[DFT (r2SCAN)] germanium in P6₃/mmc, hexagonal-diamond structure, in tension along [10-10], other stresses relaxed: shortest Ge-Ge distance (among the unstrained crystal's neighbours, at the highest stress) = 2.49 Å, longest Ge-Ge distance (among the unstrained crystal's neighbours, at the highest stress) = 2.83 Å